Calculations on an O atom (bonded to 2 In, 1 Ga and 1 Zn at 1.87 to 2.56 Å) in low-density non-crystalline InGaZnO4 (mass density 5.24 g/cm³) (non-defective cell, melt-quench realization 5) with r2SCAN (remark: such values missed their lab check; a learned potential made the glass) yield a ¹⁷O QCC (C_Q) of 2.84 MHz and a η (EFG) of 0.22.